Calculated properties

## KTl2PdF6 (P21/c)
DFT (r2SCAN) results
V<sub>zz</sub> at the K nucleus: -1.92 ×10²¹ V/m²
EFG asymmetry parameter η at the K site: 0.99
modulus of the potassium nuclear quadrupole coupling e²Qq/h: 2.81 MHz
highest NQR transition frequency for K: 1.62 MHz
V<sub>zz</sub> at the Tl nucleus: -6.55 ×10²¹ V/m²
EFG asymmetry parameter η at the Tl site: 0.20

## TiOF (titanium(III) oxyfluoride) (Pmmn, No. 59)
r2SCAN+U+rVV10 results
average Bader charge of Ti: 2.11 e
average Bader charge of O: -1.32 e
average Bader charge of F: -0.79 e

## Au<sub>3</sub>F<sub>18</sub>Sb<sub>2</sub> (P2<sub>1</sub>/c, No. 14)
r2SCAN+rVV10 results
magnetic moment per atom: 0.0 μB/atom

## Cl<sub>6</sub>GePbRb<sub>2</sub> (P1, No. 1)
r2SCAN+rVV10 shifted to the HSE06 gap results
calculated absorption onset relative to the band gap: 0.07 eV
direct absorption onset at α = 10 μm⁻¹: 3.26 eV
linear absorption coefficient (direct transitions, 589 nm): 0.00 per μm
theoretical maximum power conversion efficiency of a 0.5 μm thick solar cell from direct absorption: 12.9 %

## Cs<sub>2</sub>PbSeTe (P2<sub>1</sub>/m, No. 11)
r2SCAN + SOC results
spin-orbit-induced spin splitting in the valence band: 0.00 meV
coefficient α of the SOC-induced valence-band spin splitting: 0.00 eV Å
spin-orbit-induced spin splitting in the conduction band: 0.00 meV
k-linear conduction-band spin-splitting coefficient: 0.00 eV Å

## C<sub>12</sub>H<sub>13</sub>ClN<sub>2</sub>O (Pmn2<sub>1</sub>, No. 31)
r2SCAN+rVV10 results
electron effective mass m*: 14.00 m0

## CoGa<sub>2</sub>NiY (I-4m2, No. 119)
DFT (r2SCAN) results
V<sub>zz</sub> at the Ni nucleus: 0.29 ×10²¹ V/m²
EFG asymmetry parameter η at the Ni site: 0.85
modulus of the nickel nuclear quadrupole coupling e²Qq/h: 1.13 MHz
highest NQR transition frequency for Ni: 0.631 MHz
V<sub>zz</sub> at the Ga nucleus: 4.26 ×10²¹ V/m²
EFG asymmetry parameter η at the Ga site: 0.20

## Na3SmTm2O6 (C2/m)
r2SCAN shifted to the HSE06 gap results
refractive index at 589 nm normal to the ab plane: 1.78
refractive index at 589 nm for light polarized along a: 1.88
n<sub>b</sub>(589 nm): 1.88